## TiMnCoGe in F4̄3m, no. 216, neutral Mn-on-Ge antisite defect, 32-atom cell, chemical potentials of the pure elements
optPBE-vdW results
remark: doubtful: it includes the strain energy of another functional's geometry
E_form: 1.14 eV

## Ba2HgO2Br2 in C2/m, (010) surface, 10.6 Å film
r²SCAN+D4 results
ionisation energy: 5.24 eV

## AuAg₈ in I4/mmm, no. 139
vdW-DF results
near-Fermi-level density of states (DOS, window half-width ≈ 0.2 eV): 0.249 states/eV per atom

## NaSrAs (110) surface in F4̄3m, no. 216, 10.1 Å slab
SOGGA results
surface energy σ: 0.57 J m⁻²